DFT results

Crystal & Case & Theory & Remark & ΔBE(F 1s) vs. F bonded to Mo in MoF$_6$(g) [eV] \\
\hline
clean monoclinic HfO$_2$($\bar{1}$11) surface & F atom (bonded to Hf of the surface) of reacted MoF6 (split into F5Mo (on Hf and O) and F (on Hf)), adsorbate coverage of 0.76 per nm² & PBEsol ΔSCF on r2SCAN+rVV10 geometries & not checked against measurements; other products may be lower & -3.98 \\